At the DFT (r2SCAN) level, an O atom (bonded to 1 In, 1 Ga and 2 Zn at 1.85 to 2.24 Å) in amorphous InGaZnO4 (pristine, quenched model 2) (remark: such values missed their lab check; a learned potential made the glass; the sign means little, as η is near 1) shows a quadrupole coupling C_Q of ¹⁷O of -2.71 MHz and a field-gradient asymmetry η of 0.91.